{"compound": "NaBa3Ta2O9", "space_group": "P-3m1, #164", "system": "S incorporated on the O sublattice (S_{O}) (next to 2 Ta), 1 out of 18", "method": "PBEsol", "lattice constant a [Å]": 5.900, "lattice constant c [Å]": 7.462, "mean distance from the doped site to its 2 nearest neighbours [Å]": 2.568, "change in volume per atom [%]": 4.779}
{"compound": "FeB", "space_group": "I41/amd, #141", "method": "r2SCAN", "lattice constant a [Å]": 2.919, "lattice constant c [Å]": 15.34, "density [g/cm³]": 6.777, "mean distance to the nearest neighbour [Å]": 1.965, "mean distance from Fe to its 7 nearest neighbours [Å]": 2.172, "measured": "FeB (Pnma): density = 6.75 g/cm³"}
{"compound": "In2Al6As6BiSb", "space_group": "Cm, #8", "method": "r2SCAN", "lattice constant a [Å]": 28.53, "lattice constant b [Å]": 4.182, "lattice constant c [Å]": 7.236, "density [g/cm³]": 4.659, "mean distance to the nearest neighbour [Å]": 2.517, "β of the conventional cell [°]": 104.7}
{"compound": "ordered PbSnS1.5Se0.5", "space_group": "P4mm, #99", "method": "HSE06", "lattice constant a [Å]": 4.203, "lattice constant c [Å]": 12.08, "density [g/cm³]": 6.437, "mean distance to the nearest neighbour [Å]": 2.785, "shortest distance between two atoms [Å]": 2.701}
{"compound": "Cu2CdGeS3Se", "space_group": "Cm", "system": "Bi substituting for Cd, 1 in 4", "method": "r2SCAN", "lattice constant a [Å]": 7.982, "lattice constant b [Å]": 8.037, "lattice constant c [Å]": 6.522, "mean distance from the doped site to its 4 nearest neighbours [Å]": 2.743, "change in volume per atom [%]": 2.050}
{"compound": "4H-SiC", "space_group": "P63mc", "system": "Ag substituting for Si (site 1 of 2), 2.78% Ag", "method": "r2SCAN", "lattice constant a [Å]": 3.088, "lattice constant c [Å]": 10.12, "mean distance from the doped site to its 4 nearest neighbours [Å]": 2.140, "change in volume per atom [%]": 1.171}
{"compound": "CdZn7S6Se2", "space_group": "Cm", "method": "r2SCAN", "lattice constant a [Å]": 26.38, "lattice constant b [Å]": 3.892, "lattice constant c [Å]": 6.774}
{"compound": "Mn4FeNi15", "space_group": "P4/mmm, #123", "system": "Al incorporated on the Ni sublattice (Al_{Ni}) (site 1 of 6), Al doping level: 3.33%", "method": "PBEsol", "lattice constant a [Å]": 3.518, "lattice constant c [Å]": 17.47, "mean distance from the doped site to its 12 nearest neighbours [Å]": 2.479, "change in volume per atom [%]": 0.618}
{"compound": "TaWMo5", "space_group": "I4mm, #107", "system": "Ti incorporated on the Mo sublattice (Ti_{Mo}) (site 1 of 5), 1 out of 25", "method": "r2SCAN", "lattice constant a [Å]": 3.170, "lattice constant c [Å]": 22.25, "mean distance from the doped site to its 8 nearest neighbours [Å]": 2.766, "change in volume per atom [%]": 0.003}
{"compound": "NaLaS2O8", "space_group": "P-1, #2", "system": "Eu incorporated on the La sublattice (Eu_{La}), 1 out of 4", "method": "PBEsol", "lattice constant a [Å]": 6.394, "lattice constant b [Å]": 6.708, "lattice constant c [Å]": 7.069, "mean distance from the doped site to its 10 nearest neighbours [Å]": 2.543, "change in volume per atom [%]": -1.114}
{"compound": "Hf2TaRu", "space_group": "P4/mmm", "method": "r2SCAN", "lattice constant a [Å]": 3.219, "lattice constant c [Å]": 7.116}
{"compound": "Ru3Co5Si8", "space_group": "R3, #146", "method": "PBEsol", "lattice constant a [Å]": 6.389, "lattice constant c [Å]": 15.64}
{"compound": "RbKNaSb", "space_group": "F-43m, #216", "system": "Bi incorporated on the Sb sublattice (Bi_{Sb}), 1 out of 8", "method": "r2SCAN", "lattice constant a [Å]": 8.218, "mean distance from the doped site to its 8 nearest neighbours [Å]": 3.581, "change in volume per atom [%]": 0.679}
{"compound": "LaPdAg2In4", "space_group": "R-3m, #166", "method": "r2SCAN", "lattice constant a [Å]": 4.671, "lattice constant c [Å]": 28.59, "density [g/cm³]": 8.487, "mean distance to the nearest neighbour [Å]": 2.882, "shortest distance between two atoms [Å]": 2.790}
{"compound": "4H-ZnS", "space_group": "P63mc", "method": "r2SCAN", "lattice constant a [Å]": 3.809, "lattice constant c [Å]": 12.47, "measured": "a = 3.814, c = 12.46 Å (4H)"}
{"compound": "pyrite-type PtN2", "system": "Ga incorporated on the N sublattice (Ga_{N}), 1 out of 16", "method": "r2SCAN", "lattice constant a [Å]": 4.934, "mean distance from the doped site to its nearest neighbour [Å]": 1.790, "change in volume per atom [%]": 6.687}
{"compound": "Mn2Pd4SnSb", "space_group": "R-3m, #166", "system": "Cd incorporated on the Sb sublattice (Cd_{Sb}), 1 out of 4", "method": "r2SCAN", "lattice constant a [Å]": 4.524, "lattice constant c [Å]": 22.18, "mean distance from the doped site to its 8 nearest neighbours [Å]": 2.807, "change in volume per atom [%]": -0.603}
{"compound": "SrGaP", "space_group": "Pnma, #62", "system": "Cl incorporated on the P sublattice (Cl_{P}), 1 out of 8", "method": "r2SCAN", "lattice constant a [Å]": 7.282, "lattice constant b [Å]": 4.535, "lattice constant c [Å]": 8.931, "change in volume per atom [%]": 0.840}
{"compound": "LiCu2SbSe4", "space_group": "I-42m", "method": "r2SCAN", "lattice constant a [Å]": 5.785, "lattice constant c [Å]": 11.23}
{"compound": "Ni2In2Bi", "space_group": "P3m1, #156", "system": "Pb incorporated on the Bi sublattice (Pb_{Bi}), 1 out of 6", "method": "r2SCAN", "lattice constant a [Å]": 4.464, "lattice constant c [Å]": 5.526, "mean distance from the doped site to its 11 nearest neighbours [Å]": 3.000, "change in volume per atom [%]": -0.405}
{"compound": "HfWO4", "space_group": "C2/m", "method": "r2SCAN", "lattice constant a [Å]": 12.84, "lattice constant b [Å]": 4.019, "lattice constant c [Å]": 6.596, "density [g/cm³]": 8.817, "mean distance to the nearest neighbour [Å]": 1.970, "β of the conventional cell [°]": 109.3}
{"compound": "TiNbSb", "space_group": "I4mm, #107", "method": "r2SCAN", "lattice constant a [Å]": 3.545, "lattice constant c [Å]": 8.873, "density [g/cm³]": 7.817, "mean distance to the nearest neighbour [Å]": 2.900, "shortest distance between two atoms [Å]": 2.891}
{"compound": "BeZnTe2", "space_group": "P3m1, #156", "method": "r2SCAN", "lattice constant a [Å]": 4.151, "lattice constant c [Å]": 6.863}
{"compound": "ordered W0.8Mo0.2C", "space_group": "P-6m2, #187", "method": "r2SCAN", "lattice constant a [Å]": 2.912, "lattice constant c [Å]": 14.16}
{"compound": "Ba2CaMg3", "space_group": "P4/mmm", "system": "Zr substituting for Ca, 25% Zr", "method": "r2SCAN", "lattice constant a [Å]": 4.124, "lattice constant c [Å]": 13.03, "mean distance from the doped site to its 8 nearest neighbours [Å]": 3.146, "change in volume per atom [%]": -3.275}
{"compound": "TiMn2", "space_group": "Fd-3m, #227", "method": "r2SCAN", "remark": "doubtful", "lattice constant a [Å]": 6.799}
{"compound": "Cd2HgSTe2", "space_group": "I-4m2, #119", "system": "Sb incorporated on the S sublattice (Sb_{S}), 1 out of 5", "method": "r2SCAN", "lattice constant a [Å]": 4.533, "lattice constant c [Å]": 18.89, "mean distance from the doped site to its 4 nearest neighbours [Å]": 2.815, "change in volume per atom [%]": 1.911}
{"compound": "Ga5NPAs3", "space_group": "Imm2", "system": "C substituting for N, 1 in 5", "method": "r2SCAN", "lattice constant a [Å]": 3.814, "lattice constant b [Å]": 3.815, "lattice constant c [Å]": 26.93, "mean distance from the doped site to its 4 nearest neighbours [Å]": 2.104, "change in volume per atom [%]": 0.226}
{"compound": "BaAuCu", "space_group": "P-6m2, #187", "system": "Li incorporated on the Au sublattice (Li_{Au}), 1 out of 8", "method": "r2SCAN", "lattice constant a [Å]": 4.561, "lattice constant c [Å]": 4.450, "mean distance from the doped site to its 3 nearest neighbours [Å]": 2.659, "change in volume per atom [%]": 0.708}
{"compound": "Y6C2PS3", "space_group": "C2/m", "method": "r2SCAN", "lattice constant a [Å]": 6.607, "lattice constant b [Å]": 11.43, "lattice constant c [Å]": 6.756}
{"compound": "Ca4NiO6", "space_group": "R-3c", "system": "Se substituting for O, 1 in 24", "method": "HSE06", "lattice constant a [Å]": 9.194, "lattice constant c [Å]": 11.33, "mean distance from the doped site to its nearest neighbour [Å]": 1.784, "change in volume per atom [%]": 4.866}
{"compound": "Co4Pd3Ni3", "space_group": "P3m1", "method": "r2SCAN", "lattice constant a [Å]": 2.601, "lattice constant c [Å]": 20.77}